Computed values

compound	symmetry	system	functional	result
Hf₂TcCo	Fm3̄m, #225	(331) slab	r2SCAN	WF 4.1 eV
YPaC₂	R3̄m, #166	-	r2SCAN	mean atomic volume 17 Å^3/atom